{"compound": "C diffusion along the coincidence interface of Cu(111) with C-terminated 3C-SiC(-1-1-1)", "system": "13:9 heterointerface supercell, azimuthal angle 13.9°, misfit strain of -1.4% and -1.4% accommodated in SiC", "method": "DFT (PBEsol)", "remark": "the same calculation in r2SCAN missed its lab check; an idealized interface", "C_i migration barrier, [-101] direction [eV]": 1.15, "C_i migration barrier, [1-21] direction [eV]": 1.15}
{"compound": "an N dangling bond (backed by two Ga and one Al) with Se in place of the N near the interface of Si3N4 on the polar faces of Al0.25Ga0.75N", "system": "1.1 Å into the Al0.25Ga0.75N from interface 2, the N face, (000-1), of Al0.25Ga0.75N against Si3N4", "method": "hybrid DFT (HSE06)", "remark": "one site in one model; not checked against measurements", "passivation reaction energy (negative if exothermic) exchanging atoms with trigonal Se and N2 molecules (Fermi level at mid-gap of Al0.25Ga0.75N) [eV]": -0.99}
{"compound": "monoclinic-phase HfO2(001) capacitor with Ti3AlC(001) electrodes", "system": "Hf atom (bonded to 4 O at 1.96 to 2.47 Å, 1 Cl at 2.95 Å, 1 Al at 2.99 Å and 1 Ti at 3.24 Å; bonded to the added Cl; 2.6 Å into the monoclinic HfO2(001) from the electrode's outer plane) at Cl on O's site (2.2 Å into the monoclinic HfO2(001) from the electrode's outer plane) in a stack", "method": "LAK ΔSCF on r²SCAN geometries", "remark": "atoms' shifts narrowly missed their lab check; one small model of the interface; the stack's own moments are left out; without the defect, a final state screened by an electron from the metal, up to 1 eV under the poorly screened one; a final state screened by an electron from the metal, up to 1 eV under the poorly screened one; the frozen core made Hf's shifts 21% too large in test molecules", "Hf 4f core-level shift relative to the same atom in the defect-free structure [eV]": -0.16}
{"compound": "amorphous InGaZnO4 (cooled at 270 K/ps)", "system": "O atom (bonded to 3 Ga; 2.89 Å from the defect) at an O vacancy with one H 3.6 Å away (charge -1; as H on metal; the missing O was bonded to 2 In and 1 Ga; the metals nearest to the vacant site are Zn at 1.5 Å, In at 1.9 Å, Zn at 2.1 Å, Zn at 2.6 Å and Ga at 3.0 Å)", "method": "DFT (r2SCAN)", "remark": "not checked against measurements; a learned potential made the glass; metals trap two of the electrons, and in HSE06 such forms are almost never as stable as charge +1; includes a lasting rearrangement of the glass; without the cell's charged background, about 0.2 eV higher per unit of positive charge; with the core hole its sign may differ", "initial-state ΔBE(O 1s) vs. the O mean in the defect-free film [eV]": 0.25, "O 1s binding energy shift in the initial-state approximation, relative to the same atom without the defect [eV]": 0.15}
{"compound": "TaN", "space_group": "P-62m", "system": "Si on Ta's site, the lowest of the inequivalent sites", "method": "PBEsol on r²SCAN geometries", "remark": "not checked against measurements; may not be converged with the cell's size", "Si impurity formation energy, referenced to bulk Si and bulk Ta [eV]": 2.54}
{"compound": "alpha-quartz silica", "system": "gallium at the silicon position complexed with nitrogen at the oxygen position, charge-state-specific ground-state geometry", "method": "hybrid DFT (HSE06)", "remark": "the supercell may bias an open shell's anisotropy; not checked against measurements", "hydrostatic strain-induced shift in formation energy for charge state q = -1 at ΔV/V = -1.5%, with EF at the valence band maximum [meV]": 38, "hydrostatic strain-induced shift in formation energy for charge state q = -1 at ΔV/V = +1.5%, with EF at the valence band maximum [meV]": -38, "ΔE_form (-2% biaxial strain, (001) plane, q = -1, EF at VBM) [meV]": 114, "ΔE_form (+2% biaxial strain, (001) plane, q = -1, EF at VBM) [meV]": -123, "formation enthalpy change of the defect in charge state -1 with uniaxial loading along [100] to -1% strain, preferred orientation, Fermi energy at the valence-band edge [meV]": 9, "formation enthalpy change of the defect in charge state -1 with uniaxial loading along [100] to +1% strain, preferred orientation, Fermi energy at the valence-band edge [meV]": -55}
{"compound": "CO adsorbed on Ir(111) precovered with 7.8 CO per nm²", "system": "1.03 nm² cell", "method": "rev-vdW-DF2", "remark": "the layer rearranges into a higher form than its reference, and a lower one may exist", "q_ads (Bader) [e]": -0.12, "work function change upon adsorption, ΔΦ [eV]": 0.04, "highest-frequency harmonic mode of the adsorbate [cm-1]": 1993}
{"compound": "hydroxylated h-La2O3(0001) with 10.0 OH nm⁻²", "system": "surface O atom (bonded to 3 La, and to Al of the adsorbate; 0.7 Å below the adsorbate-free surface's top heavy atom) beside the adsorbed product of the step O-H* + AlMe2Cl → O-AlMeCl* + CH4, coverage = 0.83/nm2", "method": "r²SCAN on r²SCAN+rVV10 geometries", "remark": "one of several forms of this termination; the surface is metastable, as it has a lower form; the product may have lower forms", "initial-state Bader charge of O (no core hole) [e]": -1.53}